A sheet of ordered Sb$_2$Se$_{1.5}$Te$_{1.5}$ (+3% biaxial strain in its plane) was studied in LAK, where its calculated E$_g$^dir equals 1.127 eV. Measurements on unstrained SnS2 (CdI2 type, P-3m1) find a smallest direct gap of 2.88 eV (single crystal, forbidden direct transitions, optical absorption). 2H-SnS2 (P-3m1) (-0.8% biaxial strain in the (0001) plane) was studied in PBE+D3(BJ), where its calculated E$_g$^dir equals 1.874 eV. Hf$_3$SnS$_8$ (P$\bar{3}$m1, No. 164) was studied in PBE0@PBE, where its calculated E$_g$^dir equals 3.254 eV. Within GW (G0W0@LDA), ZnBe2N2 (P-3m1) is found to have a calculated E$_g$^dir of 5.076 eV. Experiment gives GaP0.5As0.5 (alloy, F-43m) a smallest direct gap of 2.04 eV (polycrystal, 1e+17 carriers per cm³, 300 K, electroreflectance). CuPt-ordered GaP$_{0.5}$As$_{0.5}$ (+1.6% uniaxial strain along [0001]) was studied in HSE06, where its calculated E$_g$^dir equals 1.503 eV. Within HSE06@PBE, YAlO3 (R32) (-1% uniaxial strain along [0001]) is found to have a calculated E$_g$^dir of 6.060 eV. As measured, unstrained CdSe (hexagonal, P63mc) has a band gap of 1.7 eV. wurtzite cadmium(II) selenide (+2% uniaxial strain along [0001]) was studied in HSE06@PBE, where its calculated E$_g$^dir equals 1.370 eV. CuSbOSe (R3m, No. 160) (at 4 GPa) was studied in PBE+D4, where its calculated E$_g$^dir equals 0.995 eV.